With HSE06, we obtain for As on Si's site next to F on C's site in 4H-SiC in P63mc (4H polytype, charge +1, spin 1/2, on the hexagonal site of Si and the quasi-cubic site of C, about C1 symmetry, nucleus: Si with 4 C at 1.88 to 1.89 Å, 2.94 Å from the atom with the most spin) (remark: the isotropic part lacks core polarization) a principal ²⁹Si hyperfine value (smallest in size) of -36.2 MHz, a principal ²⁹Si hyperfine value (middle in size) of -37.4 MHz and a principal ²⁹Si hyperfine value (largest in size) of -43.2 MHz.